formula & symmetry & system & functional & remark & net spin moment [μB/atom] \\
\hline
CrCdO$_6$I & P-31m & - & DFT (r2SCAN) & doubtful & 0.11 \\
MnFe$_5$CoGe & P2/m & (100) plane strained biaxially by +2% & DFT (PBEsol) & - & 1.77 \\
CoAl$_2$SeO$_8$ & Cmmm & - & MS1 & - & 0.08 \\
FeCo$_3$Ge & Cmcm & at p = 4 GPa & DFT (r2SCAN) & - & 1.50 \\